{"compound": "amorphous Ga-Zn oxide (Ga:Zn = 5:1)", "system": "O atom (bonded to 2 Ga and 1 Zn; to 3 Ga and 1 Zn without the defect; 3.12 Å from the defect) at interstitial H (charge +1; as a hydroxyl; nearest metals Ga at 2.4 Å, Ga at 2.5 Å, Ga at 2.7 Å, Ga at 3.1 Å and Ga at 3.4 Å)", "method": "LAK on r²SCAN geometries", "remark": "such values missed their lab check; a learned potential made the glass; includes a lasting rearrangement of the glass", "quadrupole coupling C_Q of ¹⁷O [MHz]": 4.64}
{"compound": "Ti2AlN", "space_group": "P63/mmc", "system": "Mn_i defect", "method": "r²SCAN", "magnetic moment of Mn [μB]": 2.71, "relaxation volume [Å³]": 11.2, "shortest Mn-Al distance [Å]": 2.25, "shortest Mn-Ti distance [Å]": 2.56}
{"compound": "H-covered Ge(001)-2×1", "system": "reaction BH3(g) + H* → BH2* + H2(g) (exchange with a surface group; the two bonds swap partners) at a surface Sn atom next to Ge, 2.56 nm² cell", "method": "r²SCAN+rVV10", "remark": "not checked against measurements", "adsorption energy before reaction (negative if bound) [eV]": -1.03, "reaction energy (from the separated reactants to the separated products) [eV]": -0.01, "reaction energy (from the separated reactants to the adsorbed products, before desorption) [eV]": -0.02, "desorption energy of the gaseous product [eV]": 0.01}
{"compound": "ferroelectric Pca2_1 HfO2(001) film sandwiched between Mo(110) electrodes under short-circuit conditions", "system": "8 cation planes thick, bcc Mo strained to fit the film, abrupt single-domain model, polarization counted from cubic fluorite, with 1 O added for each outermost cation at its top interface, polarized away from the top interface", "method": "RPBE on r²SCAN+rVV10 geometries", "remark": "not checked against measurements; an energy is sensitive to the k-mesh; includes any change in the interface's reconstruction", "energy change from the stoichiometric interface (relative to O2 at 0 K, uncorrected) [eV per O added]": -3.20}